* HfScB4 (P6/mmm), 1 + 1 superlattice: DFT-PBEsol phonon contribution to the basal-plane electrical resistivity at 300 K 6.574 micro-ohm cm, EPC constant λ 0.245, electron mean free path at 300 K 18.70 nm
* SnCd4S2Te3 (R3m): rSCAN (remark: doubtful: it includes the strain energy of another functional's geometry) heat of formation -0.47 eV/atom
* CaMgYWO6 (Cm): DFT (r2SCAN) V/N 12.5 Å³/atom
* BaSbAsO6 (P312), at 16 GPa: DFT-PBEsol V/N 13.0 Å³/atom